Computed values

According to r2SCAN+rVV10, a Si dangling bond (backed by two Si and one O) near the interface of Al2O3 on Si(001) (0.6 Å into the Si from interface 2, the lower (001) face of Si against Al2O3, total charge 0, reaction: Si-H + H′2 → Si-H′ + HH′) (remark: one path at one site in one model; the same calculation in HSE06 missed its lab check) has a forward energy barrier of 1.96 eV, a reverse barrier of 1.97 eV and an EFS − EIS of -0.01 eV.